Calculated properties

Crystal	System	Theory	Remark	Initial-state ΔBE(Zn 1s) vs. the Zn mean in the defect-free film [eV]	Initial-state Zn 1s core-level binding energy shift relative to the same atom in the defect-free structure [eV]
a-InGaZnO (In:Ga:Zn = 1:3:6)	Zn atom (bonded to 4 O; 2.74 Å from the defect) at interstitial H (charge -1; as a hydroxyl; nearest metals Zn at 2.4 Å, Zn at 2.4 Å, Zn at 2.6 Å, Zn at 2.7 Å and In at 2.7 Å)	r2SCAN	not checked against measurements; a learned potential made the glass; it may ionize in a larger cell; metals trap two of the electrons, and in HSE06 such forms are almost never as stable as charge +1; without the cell's charged background, about 0.2 eV higher per unit of positive charge; with the core hole its sign may differ	-0.04	-0.10